DFT results

- amorphous GaZnO_x (Ga/Zn = 2/1), O atom (bonded to 3 Ga; 3.34 Å from the defect) at interstitial H (charge -1; as H on metal; nearest metals Ga at 1.6 Å, Zn at 2.5 Å, Zn at 3.0 Å, Zn at 3.1 Å and Zn at 3.2 Å): r²SCAN (remark: not checked against measurements; a learned potential made the glass; usually not the lowest form at this charge; without the cell's charged background, about 0.2 eV higher per unit of positive charge; with the core hole its sign may differ) initial-state oxygen 1s core-electron binding energy minus its mean value in the film without defects 0.80 eV, O 1s BE shift (initial state only, same atom, defective minus pristine) 0.23 eV
- amorphous oxide with a metal composition of In:Ga:Zn = 1:4:1, O atom (bonded to 1 In, 2 Ga and 1 Zn; 3.55 Å from the defect) at interstitial H (charge -1; as H on metal; nearest metals Zn at 1.7 Å, Zn at 1.7 Å, Ga at 2.6 Å, Ga at 3.1 Å and In at 3.3 Å): r²SCAN (remark: not checked against measurements; a learned potential made the glass; usually not the lowest form at this charge; without the cell's charged background, about 0.2 eV higher per unit of positive charge; with the core hole its sign may differ) initial-state oxygen 1s core-electron binding energy minus its mean value in the film without defects 0.18 eV, O 1s BE shift (initial state only, same atom, defective minus pristine) -0.23 eV
- amorphous oxide with a metal composition of In:Ga:Zn = 10:1:1, O atom (bonded to 3 In; 3.73 Å from the defect) at an O vacancy (charge +2; the missing O was bonded to 4 In; nearest metals In at 2.1 Å, In at 2.4 Å, In at 2.4 Å, In at 2.7 Å and In at 3.6 Å): r²SCAN (remark: not checked against measurements; a learned potential made the glass; without the cell's charged background, about 0.2 eV higher per unit of positive charge; with the core hole its sign may differ) initial-state oxygen 1s core-electron binding energy minus its mean value in the film without defects -0.20 eV, O 1s BE shift (initial state only, same atom, defective minus pristine) 0.01 eV
- amorphous GaZnO_x (Ga/Zn = 5/1), O atom (bonded to 2 Ga and 1 Zn; 3.05 Å from the defect) at an O vacancy (charge +2; the missing O was bonded to 2 Ga and 1 Zn; nearest metals Ga at 2.0 Å, Ga at 2.1 Å, Zn at 2.5 Å, Ga at 3.6 Å and Zn at 3.7 Å): r²SCAN (remark: not checked against measurements; a learned potential made the glass; without the cell's charged background, about 0.2 eV higher per unit of positive charge; with the core hole its sign may differ) initial-state oxygen 1s core-electron binding energy minus its mean value in the film without defects 0.30 eV, O 1s BE shift (initial state only, same atom, defective minus pristine) 0.40 eV
- amorphous In-Ga-Zn oxide (In:Ga:Zn = 1:3:6), O atom (bonded to 1 In, 1 Ga and 2 Zn; 3.21 Å from the defect) at an O vacancy (charge 0; the missing O was bonded to 2 Ga and 1 Zn; nearest metals Ga at 1.0 Å, Ga at 2.0 Å, Zn at 2.4 Å, Zn at 3.1 Å and Zn at 3.6 Å): r²SCAN (remark: not checked against measurements; a learned potential made the glass; with the core hole its sign may differ) initial-state oxygen 1s core-electron binding energy minus its mean value in the film without defects -0.17 eV, O 1s BE shift (initial state only, same atom, defective minus pristine) -0.07 eV
- amorphous InZnO_x (In/Zn = 1/3), O atom (bonded to 1 In and 3 Zn; 3.18 Å from the defect) at interstitial H (charge -1; as H on metal; nearest metals Zn at 1.7 Å, In at 1.9 Å, Zn at 2.2 Å, In at 2.5 Å and Zn at 2.9 Å): r²SCAN (remark: not checked against measurements; a learned potential made the glass; usually not the lowest form at this charge; without the cell's charged background, about 0.2 eV higher per unit of positive charge; with the core hole its sign may differ) initial-state oxygen 1s core-electron binding energy minus its mean value in the film without defects -0.01 eV, O 1s BE shift (initial state only, same atom, defective minus pristine) -0.05 eV
- amorphous InGaO_x (In/Ga = 3/1), O atom (bonded to 4 In; 3.76 Å from the defect) at interstitial H (charge +1; as a hydroxyl; nearest metals Ga at 2.5 Å, In at 2.6 Å, In at 2.9 Å, In at 3.0 Å and In at 3.1 Å): r²SCAN (remark: not checked against measurements; a learned potential made the glass; without the cell's charged background, about 0.2 eV higher per unit of positive charge; with the core hole its sign may differ) initial-state oxygen 1s core-electron binding energy minus its mean value in the film without defects -0.09 eV, O 1s BE shift (initial state only, same atom, defective minus pristine) 0.03 eV
- amorphous oxide with a metal composition of In:Ga:Zn = 2:3:1, O atom (bonded to 1 In and 2 Ga; 2.37 Å from the defect) at interstitial H (charge -1; as H on metal; nearest metals Ga at 1.5 Å, Ga at 2.5 Å, Ga at 2.7 Å, In at 2.9 Å and In at 3.2 Å): r²SCAN (remark: not checked against measurements; a learned potential made the glass; usually not the lowest form at this charge; without the cell's charged background, about 0.2 eV higher per unit of positive charge; with the core hole its sign may differ) initial-state oxygen 1s core-electron binding energy minus its mean value in the film without defects 0.02 eV, O 1s BE shift (initial state only, same atom, defective minus pristine) -0.05 eV